First-principles data

Q: What does transition-state theory on r²SCAN+rVV10 give for the reaction [C4H11O2Si]* + Mo(CO)6 → [C4H11O2Si]Mo(CO)5* + CO at a full inhibitor layer of butyltrihydroxysilane (bound by Si(nBu)(OH)3 + H* → SiC4H11O2* + H2O; 2.8 per nm²), less one molecule per cell, on amorphous SiO2 with 4.1 OH per nm² (1.45 nm² cell, gas at 10 Pa) (remark: not checked against measurements; one patch of a glass that a learned potential made; the slab has a lower form; with estimated vibrations)?
A: The lg(r_net / s⁻¹) per site, competing pathways excluded, T = 150 °C is -7.3, the lg(r_net / s⁻¹) per site, competing pathways excluded, T = 250 °C is -5.9 and the lg(r_net / s⁻¹) per site, competing pathways excluded, T = 350 °C is -4.9.

Task: estimate the DFT (r2SCAN) result for an O atom (bonded to 2 In, 1 Ga and 1 Zn; to 1 In, 1 Ga and 1 Zn without the defect; 3.87 Å from the defect) at an O vacancy holding one H (charge -1; as H on metal; the missing O was bonded to 2 In and 2 Zn; nearest metals Zn at 1.6 Å, Zn at 2.2 Å, In at 2.3 Å, In at 2.6 Å and Zn at 3.1 Å) in amorphous InGaZnO4 (remark: such values missed their lab check; a learned potential made the glass; it may ionize in a larger cell; metals trap two of the electrons, and in HSE06 such forms are almost never as stable as charge +1; includes a lasting rearrangement of the glass).
Answer: ¹⁷O quadrupole coupling constant (C_Q) 3.52 MHz and η (EFG) 0.27